Calculated properties

With HSE06, we obtain for chalcopyrite ZnGeSb2 (space group I-42d) a hole effective mass (harmonic mean over directions) of 0.071 mₑ.

With GAM, we obtain for MgZn3SeTe3 (space group Pmm2) a hole effective mass (harmonic mean over directions) of 0.487 mₑ, a shear modulus (VRH average) of 19.72 GPa, an E_VRH of 50.03 GPa, a Hill-averaged Poisson ratio of 0.269, a vL (polycrystal) of 3.665 km s⁻¹ and a transverse sound velocity vt of the polycrystalline aggregate of 2.062 km s⁻¹.

With SCAN+rVV10, we obtain for Ga₂LaO₆Y (space group R32) a hole effective mass (harmonic mean over directions) of 1.632 mₑ.

With r²SCAN+D3(BJ), we obtain for Hf₂S₃Se₃Zr (space group R3) a hole effective mass (harmonic mean over directions) of 0.334 mₑ.

With GGA-PBEsol, we obtain for Rb₂SSe₃SrZn₂ (space group Cm) a hole effective mass (harmonic mean over directions) of 0.745 mₑ and a ΔH_mix relative to Rb₂SrZn₂S₄ (C2/m) and Rb₂SrZn₂Se₄ (C2/m) of 9.189 meV per atom.

With GGA-PBEsol, we obtain for Li3PS4 (space group I-42m) a hole effective mass (harmonic mean over directions) of 1.296 mₑ, a shear modulus (VRH average) of 12.53 GPa, an E_VRH of 33.57 GPa, a single-crystal elastic constant C11 of 50.72 GPa, a single-crystal elastic constant C12 of 25.04 GPa and a single-crystal elastic constant C13 of 30.88 GPa. Experiment gives Li3PS4 (amorphous) a Young's modulus of 17 GPa (75Li2S-25P2S5 glass, approximate, compression stress-strain curve).

Calculations on F₃KLi₂ (space group I4/mmm) with r²SCAN (remark: doubtful) yield a hole effective mass (harmonic mean over directions) of 2.124 mₑ.

With r²SCAN, we obtain for CdPb₄Se₃Te₂ (space group Cm) a hole effective mass (harmonic mean over directions) of 0.210 mₑ.